[ωB97M-V/SMD//B3LYP-D4 with no outer waters] [GaI(H2O)5]²⁺(aq), six-coordinate octahedral, total spin 0: Ga-I bond order (Wiberg) = 0.90, lowest Ga–OH2 Wiberg bond index = 0.36, largest Wiberg index between gallium and any aqua ligand = 0.38